DFT results

According to HSE06 (partly with r2SCAN force constants) + T-matrix and Boltzmann transport, Se on O's site in beta-Ga2O3 [C2/m] (threefold (two octahedral Ga neighbors) O site, charge +2, Se relaxed off the site, no free-carrier scattering, 1e20 defects/cm³) (remark: the same calculation in r2SCAN missed its lab check on dopants that give free carriers; the defect's scattering is probably a little low; the longest shear waves are probably too slow) has a ⟨τph-def⁻¹⟩ at 1 THz of 2.1 ns⁻¹.
At the transition-state theory on RPBE//r2SCAN+rVV10 level, the reaction O-Fe(C5H5)* + NH3 → O-Fe(NH2)* + CpH (co-reactant's ligand exchange; following O-H* + FeCp2 → O-Fe(C5H5)* + CpH; the grafted Fe is bonded to one O and one OH of the surface) on SiO2(101) surface (α-cristobalite) bearing 4.9 OH/nm² as single silanols (A = 1.63 nm² per surface cell) (remark: r2SCAN+rVV10 missed its lab check on barriers; a lower path may exist) shows a log₁₀ of the rate of crossing the barrier from the gas, per free site, in s⁻¹, at p = 1 Torr and T = 200 °C of -6.9, a log₁₀ of the rate of crossing the barrier from the gas, per free site, in s⁻¹, at p = 1 Torr and T = 300 °C of -5.4, a log₁₀ of the rate of crossing the barrier from the gas, per free site, in s⁻¹, at p = 1 Torr and T = 400 °C of -4.2, a log₁₀ of the first-order rate constant for reaction from the adsorbed state, in s⁻¹, at 100 °C of -3.9, a log₁₀ of the first-order rate constant for reaction from the adsorbed state, in s⁻¹, at 200 °C of -0.5 and a log₁₀ of the first-order rate constant for reaction from the adsorbed state, in s⁻¹, at 300 °C of 1.8.
According to RPBE on r2SCAN geometries, rhodium diffusing by the vacancy mechanism in zirconium boride [P6/mmm] (substitutional on the Zr site, paired with a Zr vacancy, chemical potentials limited by the elemental phases or spontaneous vacancy formation, competing compounds neglected) (remark: the same calculation in r2SCAN missed its lab check; may not be converged with the cell's size; diffusion in real samples may be far faster) has a Q with thermal equilibrium vacancies (Zr-rich limit) of 9.13 eV and a Q with thermal equilibrium vacancies (B-rich limit) of 6.14 eV.
At the HSE06 level, molybdenum on the aluminum site in sapphire (aluminum(III) oxide) (spin state with total moment 1 μB for defect charge -2 and 0 μB for defect charge -3) (remark: such values missed their lab check) shows a Franck–Condon relaxation energy in charge state -2 after a vertical transition from charge state -3 of 1.09 eV, a Huang–Rhys S of the final charge state -2 after a vertical transition at the geometry of charge state -3 of 13, an effective harmonic phonon energy of the q = -2 potential energy curve in the -2/-3 configuration coordinate diagram of 71 meV, a Franck–Condon relaxation energy in charge state -3 after a vertical transition from charge state -2 of 1.05 eV, a Huang–Rhys S of the final charge state -3 after a vertical transition at the geometry of charge state -2 of 13 and an effective harmonic phonon energy of the q = -3 potential energy curve in the -2/-3 configuration coordinate diagram of 69 meV.
At the B3LYP-D4/C-PCM level, the second transition structure along the aqueous reaction pathway for water-induced Si–O scission in SiO2 modeled as a Si(OH)3-OSi(OH)2F cluster (3 further explicit waters, in pure water, associative path; at this point: H transfer) shows an interatomic distance r(Si-O) for the bond to the departing group of 1.735 Å and an unsigned wavenumber of the imaginary mode of 424 1/cm.
At the r2SCAN level, niobium on the hafnium site neighboring silicon on the hafnium site in monoclinic hafnium(IV) oxide (spin state with total moment 1 μB for defect charge -2 and 2 μB for defect charge -3) (remark: may be a broken-symmetry spin state; the pair isn't bound at some charges; such values missed their lab check) shows a Franck–Condon relaxation energy in charge state -2 after a vertical transition from charge state -3 of 0.93 eV, a Huang–Rhys S of the final charge state -2 after a vertical transition at the geometry of charge state -3 of 17, an effective harmonic phonon energy of the q = -2 potential energy curve in the -2/-3 configuration coordinate diagram of 47 meV and an effective harmonic phonon energy of the q = -3 potential energy curve in the -2/-3 configuration coordinate diagram of 41 meV.
At the rev-vdW-DF2 level, dissociation of adsorbed Ru(acac)2(CO)2 into Ru(acac)(CO)2* and acac* on ruthenium(0001) bearing a NH precoverage of 5.7 nm⁻² (1.59 nm² cell, acac: acetylacetonate) (remark: this method missed its lab check on clean surfaces' barriers; DFT didn't follow the whole path) shows a forward barrier Ea,fwd, referenced to the adsorbed reactant of 0.88 eV.
According to harmonic transition-state theory on rev-vdW-DF2, the reaction Al(N(CH3)2)(iPr-amd)* → Al(iPr-amd)* + N(CH3)2* on Al-terminated Ni2Al3(10-11) (iPr-amd: N,N'-diisopropylacetamidinate) (remark: this method missed its lab check on barriers) has a log10 of the forward rate coefficient in s⁻¹ at 200 °C of 5.2, a log10 of the forward rate coefficient in s⁻¹ at 300 °C of 6.5, a log10 of the forward rate coefficient in s⁻¹ at 400 °C of 7.4 and a base-10 logarithm of the per-site reverse rate constant in s⁻¹ at 300 °C and unit coverages of 6.0.
At the r2SCAN level, aluminum on the yttrium site neighboring nitrogen on the oxygen site in cubic yttrium sesquioxide (charge +3, C1 symmetry, local vibrational mode: the 2nd highest of 6) (remark: its lab check passed, but had no case like this) shows an ω_harm of 765 1/cm and a harmonic LVM frequency with one ¹⁶O located 1.76 Å from the defect Al replaced by ¹⁸O of 750 1/cm.
At the HSE06 ΔSCF on r2SCAN geometries level, an O atom (neighbours Ga at 1.90 Å (which has 5 O), Zn at 1.99 Å (3 O), In at 2.20 Å (5 O), In at 2.22 Å (5 O); 2.56 Å from the defect) at interstitial H (charge -1; as H on metal; nearest metals Zn at 1.8 Å, In at 1.9 Å, Ga at 2.9 Å, Zn at 2.9 Å and In at 3.1 Å) in amorphous In-Ga-Zn oxide (In:Ga:Zn = 1:4:1) (remark: not checked against measurements; a learned potential made the glass; usually not the lowest form at this charge; without the cell's charged background, about 0.2 eV higher per unit of positive charge) shows an O 1s core-level shift (CLS) from the mean O binding energy in the pristine film of -0.69 eV.
According to r2SCAN, aluminum on the zinc site neighboring a zinc vacancy defect in wurtzite zinc monoxide [P6_3mc] (charge -1, C1 symmetry, local vibrational mode: the 6th highest of 7 found about its light atoms, in a phonon gap) (remark: the defect has a further local mode, which wasn't calculated) has a kinetic energy distribution (KED) fraction for the Al atom in the defect of 0.19, a fraction of the mode's kinetic energy on one O atom 1.79 Å from the defect Al atom of 0.11, a fraction of the mode's kinetic energy on an O atom 1.80 Å from the defect's Al (larger fraction of 2 such atoms) of 0.10, a fraction of the mode's kinetic energy on one O atom 1.73 Å from the defect Al atom of 0.05 and a fraction of the mode's kinetic energy on an O atom 1.80 Å from the defect's Al (smaller fraction of 2 such atoms) of 0.05.
At the harmonic transition-state theory on optB88-vdW//rev-vdW-DF2 level, the reaction Ir(MeCp)* + O* → Ir* + cyclo[C(CH3)CH(O)CHCHCH]* on Ir(100) (remark: the same calculation in rev-vdW-DF2 missed its lab check on barriers; the saddle is only one stage's, and another may be higher; DFT didn't follow the whole path) shows a common logarithm of the rate constant of the forward reaction in s⁻¹ per site, at 200 °C and unit coverages of -14.1, a common logarithm of the rate constant of the forward reaction in s⁻¹ per site, at 300 °C and unit coverages of -9.6, a common logarithm of the rate constant of the forward reaction in s⁻¹ per site, at 400 °C and unit coverages of -6.5 and a base-10 logarithm of the per-site reverse rate constant in s⁻¹ at 300 °C and unit coverages of -1.5.
According to rev-vdW-DF2, the reaction ZrCl4* + AlCl3* → AlCl4* + ZrCl3* on Al-terminated D023-ZrAl3(110) (remark: this method puts whole depositions too far uphill) has a ΔE_rxn (species adsorbed separately) of 0.89 eV.
According to LDA, a rutile-type TiO2–GeO2 superlattice with (101) interfaces (2/2 periodicity in cation planes, lattice fixed at its zero-stress parameters, space group P21/c, directions as in ideal rutile, single domain at T = 0 K) (remark: the same calculation in r2SCAN+rVV10 missed its lab check; undoped rutile TiO2 comes out much too soft) has a smallest eigenvalue of the static dielectric tensor of 23.2, an intermediate principal static dielectric constant of 29.8 and a largest principal static dielectric constant of 37.3.
At the r2SCAN level, Cu_i at the Cd-terminated core of the 30° Shockley partial in cadmium(II) telluride [F-43m] (Burgers vector 1/6⟨112⟩, line along ⟨110⟩, glide plane (111), core structure: glide set, unreconstructed, one defect per 18.5 Å of line) (remark: not checked against measurements; includes the potential of a charged line, which depends on the cell) shows an ε(+1/-1) − E_VBM,bulk at the core of 0.85 eV.
At the RPBE on rescaled rev-vdW-DF2 geometries level, the Nb_Ir defect 3.5 Å beneath the Si-terminated (011) surface of IrSi (crystal axes b, a, c in order of increasing length) (remark: the same calculation in rev-vdW-DF2 missed its lab check on pure metals) shows an E_f(Nb_Ir) with respect to solid Nb and Ir of 0.73 eV.
At the RPBE//rev-vdW-DF2 level, the reaction Al(C2H5)2(acac)* → Al(C2H5)2* + acac* on Al/Cu-terminated θ-CuAl2(101) (acac: acetylacetonate) (remark: this method puts whole depositions too far uphill) shows a ΔE_rxn (species adsorbed separately) of -0.22 eV.
At the optB86b-vdW on r2SCAN geometries level, yttrium on the silicon site in dipalladium silicide [P-62m] (most stable of the symmetry-inequivalent sites, chemical-potential limits from the pure elements or the onset of spontaneous vacancies, other compounds neglected) (remark: not checked against measurements) shows a solution energy of Y under Pd-rich conditions, relative to bulk Y of -1.85 eV and a solution energy of Y under Si-rich conditions, relative to bulk Y of 0.17 eV.
At the r2SCAN + one-dimensional multiphonon theory with HSE06 coupling level, rhodium on the titanium site in rutile titanium(IV) oxide [P4_2/mnm] (spin state with total moment 1 μB for defect charge 0 and 0 μB for defect charge -1) (remark: depends on the cell's size; the host also self-traps holes; from an extrapolated curve; other routes probably dominate; such values missed their lab check badly, and real capture can be far faster) shows a σp(T = 300 K) for direct multiphonon capture of a hole at a defect of charge -1 of 5.5e-15 cm².
At the HSE06 on r2SCAN geometries level, a Ga atom (bonded to 4 O; 3.73 Å from the defect) at interstitial H (charge +1; as a hydroxyl; nearest metals Ga at 2.2 Å, Ga at 2.4 Å, Ga at 2.7 Å, Ga at 2.7 Å and Ga at 2.8 Å) in amorphous In-Ga oxide (In:Ga = 1:2) (remark: such values missed their lab check; a learned potential made the glass; includes a lasting rearrangement of the glass; the sign means little, as η is near 1) shows a ⁷¹Ga NMR quadrupolar coupling parameter C_Q of -10.4 MHz.
According to LDA on r2SCAN+rVV10 geometries, a vacuum-separated Hf0.5Zr0.5O2 (011) slab containing 12 cation planes and constructed from the non-centrosymmetric orthorhombic structure (space group Pca2_1) (polar axis along c, alternating Hf and Zr planes, clean surfaces) (remark: not checked against measurements; includes the effect of the field from its faces' net charge; it may have no barrier to the lower form; only metastable) has a surface excess energy per unit area relative to the parent crystal, averaged over both sides of 2.143 J m⁻² and an energy with respect to the bulk monoclinic (P21/c) phase of 461.0 meV per cation.
At the PBEsol level, the band of the symmetric N-C stretch of CH2 bonded to C and N (mixed with the antisymmetric Hf-N stretch of N bonded to two C and Hf; skeletal bend at N bonded to two C and Hf; the lower in wavenumber of 2 such; one mode per cell) at the reacting site after the step Si-H* + Hf(NEt2)4 → Si-Hf(NEt2)3* + HNEt2 on H/Si(100)-(2×1) at 1 ML coverage (one H on each dimerized Si) (in-plane cell area of 1.2 nm²) (remark: not checked against measurements; the product may have lower forms; rough, from few k-points) shows a total in-plane IR intensity per cell (both components added) of 30 km/mol.
At the ωB97M-V/SMD//B3LYP-D4 level, the intermediate in the aqueous cleavage of the Si-H bond of SiH(GeH3)2-H (a cluster model of SiGe) by F⁻ with NH4⁺ (3 further explicit waters, etchant at 1 mol/L, its parts already together, associative path; at this point: adduct) shows a Wiberg bond order between the central Si and the leaving H of 0.90, an intrinsic atomic orbital partial charge on the central silicon atom of 0.61 e, a charge of the departing H atom in the intrinsic atomic orbital basis of -0.17 e and a bond order (Wiberg) of the new Si–F linkage of 0.32.
According to r2SCAN, cleavage fracture on (111) planes in strontium monoxide [Fm-3m] (cleaved between atomic layers 1.49 Å apart, one surface Sr-terminated and the other O-terminated) (remark: may depend on the slab's thickness) has a maximum atomic moment m_max in the large-separation limit of rigid cleavage of 0.83 μB.